Simulation summary

| formula | space group | case | functional | result |
|---|---|---|---|---|
| RbKCuP | No. 57 | (100) facet | r2SCAN+rVV10 | semilocal IP 1.26 eV; depth of the conduction band minimum below the vacuum level in semilocal DFT -0.07 eV |
| Cs₂RbLi₂Te₂ | No. 129 | - | r2SCAN+rVV10 | density ρ 3.59 g/cm^3; energy above the convex hull of competing phases 25 meV atom⁻¹; cohesive energy E_c 2.58 eV per atom; D(E_F) 0.16 per eV per atom |